Simulation summary

Crystal; Case; Method; Remark; Result
thermal ALD, film: NiSi2, starting surface: NiSi2(111), Si-terminated, pulse sequence: Ni(CO)4, Si2H6; doses: 10 Pa for 2 s then 100 Pa for 10 s, with 5 s purges; a mean-field microkinetic model on rev-vdW-DF2 (worse than guessing on published processes); "this model missed its lab check; growth from the precursor alone may be false; the model has no sink for the precursor's carbon, so any that stays limits growth; no growth of NiSi2, with solid SiO2 favoured; that may be false, as this functional puts deposition too far uphill"; "net areal density of Ni atoms added per cycle at 100 °C 0.00 atoms/nm²; net areal density of Si atoms added per cycle at 100 °C 0.00 atoms/nm²"
thermal ALD of NiSi on Ni/Si-terminated NiSi(111) from Ni(acac)2, then SiH2I2; doses: 10 Pa for 2 s then 100 Pa for 10 s, with 5 s purges, acac: acetylacetonate; a mean-field microkinetic model on r2SCAN+rVV10//rev-vdW-DF2 (worse than guessing on published processes); "this model missed its lab check; growth from the precursor alone may be false; the model has no sink for the precursor's carbon, so any that stays limits growth; some by-products' volatility is assumed; saturation is unsure, as dense layers rebuild the surface; no growth of NiSi, with solid SiO2 favoured; that may be false, as this functional puts deposition too far uphill"; "net areal density of Ni atoms added per cycle at 200 °C 0.00 atoms/nm²; net areal density of Si atoms added per cycle at 200 °C 0.00 atoms/nm²"
thermal ALD of Ni2Si on Ni-terminated δ-Ni2Si(100) (axes b < a < c) from NiCp2, then SiH2Cl2; doses: 10 Pa for 2 s then 100 Pa for 10 s, with 5 s purges; a mean-field microkinetic model on optB88-vdW//rev-vdW-DF2 (worse than guessing on published processes); "this model missed its lab check; the model has no sink for the precursor's carbon, so any that stays limits growth; some by-products' volatility is assumed; no growth of Ni2Si, with solid SiC favoured; that may be false, as this functional puts deposition too far uphill; not yet steady"; "net areal density of Ni atoms added per cycle at 100 °C 0.00 atoms/nm²; net areal density of Si atoms added per cycle at 100 °C 0.00 atoms/nm²"